{"compound": "TiN(001)/a-HfO2/TiN(001) stack with an interstitial N", "system": "2.2 Å from the outermost electrode layer at interface 1, areal density 8.6×10¹³ cm⁻²", "method": "LAK", "remark": "one site in one model; the defect moves or rebonds away from this site; includes a wider rearrangement of the stack; not checked against measurements", "defect formation energy, EF set by the metal electrode, μ from the total energy of the N2 molecule [eV]": -1.55}